Calculated properties

B3LYP-D4/C-PCM run on the intermediate in the aqueous cleavage of the Si-O bond of Si(OSiH3)2Cl-OSiH3 (a cluster model of SiO2) by acid hydrolysis with H3O⁺, 3 further explicit waters, etchant at 1 mol/L, associative path; at this point: adduct finished: Si-O distance (bond to the leaving group) = 1.658 Å
B3LYP-D4/C-PCM run on the fourth intermediate in the aqueous cleavage of the Si-O bond of SiF3-OSiH3 (a cluster model of SiO2) by water (helped by NH3), 3 further explicit waters, etchant at 1 mol/L, associative path; at this point: adduct finished: Si-O distance (bond to the leaving group) = 2.013 Å
B3LYP-D4/C-PCM run on the fourth intermediate in the aqueous cleavage of the Si-O bond of SiF3-OAs(OH)2 (a cluster model of arsenic-doped oxide) by HF2⁻, 3 further explicit waters, etchant at 1 mol/L, associative path; at this point: adduct finished: Si-O distance (bond to the leaving group) = 1.779 Å
B3LYP-D4/C-PCM run on second transition state for Si–O bond cleavage in Si(OH)2F-OSiH3 (SiO2 cluster model) by HF in aqueous solution, no further explicit waters, etchant at 1 mol/L, associative path; at this point: H transfer finished: Si-O distance (bond to the leaving group) = 1.832 Å, magnitude of the imaginary frequency = 1396 cm-1
B3LYP-D4/C-PCM run on second transition state in the aqueous cleavage of the Si-O bond of SiF3-OB(OH)2 (a cluster model of borosilicate glass) by OH⁻, 3 further explicit waters, etchant at 1 mol/L, associative path; at this point: Si-O forms finished: Si-O distance (bond to the leaving group) = 1.685 Å, magnitude of the imaginary frequency = 57 cm-1, Si-O distance (forming bond) = 2.996 Å, angle between the forming bond and the bond to the leaving group = 74 degrees
B3LYP-D4/C-PCM run on the second transition state in the aqueous cleavage of the Si-O bond of Si(OSiH3)F2-OSiH3 (a cluster model of SiO2) by HF, no further explicit waters, etchant at 1 mol/L, associative path; at this point: Si-O breaks finished: Si-O distance (bond to the leaving group) = 2.255 Å, magnitude of the imaginary frequency = 147 cm-1
B3LYP-D4/C-PCM run on transition state in the aqueous cleavage of the Si-O bond of Si(CH3)3-OSiH3 (a cluster model of a low-k organosilicate) by water (helped by acetic acid), 3 further explicit waters, etchant at 1 mol/L, direct path with no adduct; at this point: Si-O forms, Si-O breaks and H transfer finished: Si-O distance (bond to the leaving group) = 2.082 Å, magnitude of the imaginary frequency = 90 cm-1, Si-O distance (forming bond) = 1.967 Å, angle between the forming bond and the bond to the leaving group = 177 degrees
B3LYP-D4/C-PCM run on second transition state in the aqueous cleavage of the Si-O bond of Si(NHSiH3)2(OH)-OSiH3 (a cluster model of silicon oxynitride) by HF2⁻, 3 further explicit waters, etchant at 1 mol/L, associative path; at this point: Si-O breaks and H transfer finished: Si-O distance (bond to the leaving group) = 1.936 Å, magnitude of the imaginary frequency = 166 cm-1